Calculated properties

| compound | space group | method | bulk modulus [GPa] | measured |
|---|---|---|---|---|
| Cu₃CoMg₄ | P4/mmm, tetragonal | SevenNet-0 (machine-learned potential) | 75 | - |
| AlPdLi₂ | F4̄3m, cubic | PET-OMat-S (machine-learned potential) | 66 | - |
| Pd4Ag5 | Immm | r²SCAN | 135 | - |
| Pb₂SrN₂ | P3̄m1, trigonal | PBEsol | 46 | - |
| ordered In₁.₅Al₁.₅As₂Bi | Cm, monoclinic | PET-OMAD-S (machine-learned potential) | 50 | - |
| CO2 | P42/mnm | rVV10 | 10 | CO2 (I, Pa-3): bulk modulus = 6 GPa (high-pressure phase, zero-pressure value) |
| Ca₃SeTe₂ | P3̄m1, trigonal | AM05 | 42 | - |
| LiTaRuSi | F-43m | LDA | 210 | - |